DFT results

rhombohedral LaAlO₃(112̄0) on a pyrochlore Ca₂Nb₂O₇(110) substrate by r2SCAN+rVV10 with HSE06 band edges -> valence band offset ΔEv (positive if lower in Ca₂Nb₂O₇) -0.573 eV, conduction band offset ΔEc (positive if lower in Ca₂Nb₂O₇) 1.74 eV
stannite Ag₂ZnSnS₄(001) on an orthorhombic BaTiO₃(100) substrate by r2SCAN+rVV10 with HSE06 band edges -> valence band offset ΔEv (positive if lower in BaTiO₃) 1.67 eV, conduction band offset ΔEc (positive if lower in BaTiO₃) -0.520 eV
cubic AlAs(100) on an orthorhombic LaOS(201) substrate, lattice match 2 by r2SCAN+rVV10 with HSE06 band edges -> valence band offset ΔEv (positive if lower in LaOS) 0.0589 eV, conduction band offset ΔEc (positive if lower in LaOS) -0.475 eV
ilmenite-type CaSnO₃(0001) on a TiO₂(101) (P4₂/mnm) substrate by r2SCAN+rVV10 with HSE06 band edges -> valence band offset ΔEv (positive if lower in TiO₂) 1.72 eV, conduction band offset ΔEc (positive if lower in TiO₂) 3.15 eV
Fm-3m SrF2(110) on P63/mmc MgMoN2(10-12) by r2SCAN+rVV10 with HSE06 band edges -> valence band offset ΔEv (positive if lower in MgMoN₂) -6.13 eV, conduction band offset ΔEc (positive if lower in MgMoN₂) 1.66 eV
F-43m GaSb(111)A on P-62m CaAgAs(10-10) by r2SCAN+rVV10 with HSE06 band edges -> valence band offset ΔEv (positive if lower in CaAgAs) -0.231 eV
cubic ErNiSb(110) on a trigonal Te(101̄0) substrate by r2SCAN+rVV10 with HSE06 band edges (remark: 4f levels left out) -> valence band offset ΔEv (positive if lower in Te) 0.266 eV, conduction band offset ΔEc (positive if lower in Te) 0.251 eV
orthorhombic Ca₂Ge(001) on a trigonal SrMg₂As₂(101̄1) substrate by r2SCAN+rVV10 with HSE06 band edges -> valence band offset ΔEv (positive if lower in SrMg₂As₂) 1.28 eV, conduction band offset ΔEc (positive if lower in SrMg₂As₂) 0.120 eV
hexagonal GaN(101̄0) on a rhombohedral LaAlO₃(0001) substrate, lattice match 2 by r2SCAN+rVV10 with HSE06 band edges -> valence band offset ΔEv (positive if lower in LaAlO₃) 1.66 eV, conduction band offset ΔEc (positive if lower in LaAlO₃) -0.382 eV
rhombohedral MoS₂(0001) on a SiC(111)B (F4̄3m) substrate by r2SCAN+rVV10 with HSE06 band edges -> valence band offset ΔEv (positive if lower in SiC) 0.0764 eV, conduction band offset ΔEc (positive if lower in SiC) -0.737 eV
cubic PbS(100) on an orthorhombic Sr₂In₂O₅(100) substrate by r2SCAN+rVV10 with HSE06 band edges -> valence band offset ΔEv (positive if lower in Sr₂In₂O₅) 1.54 eV, conduction band offset ΔEc (positive if lower in Sr₂In₂O₅) -0.310 eV
orthorhombic CaNb₂O₄(100) on a hexagonal YCuO₂(112̄0) substrate by r2SCAN+rVV10 with HSE06 band edges -> valence band offset ΔEv (positive if lower in YCuO₂) 2.13 eV, conduction band offset ΔEc (positive if lower in YCuO₂) 0.290 eV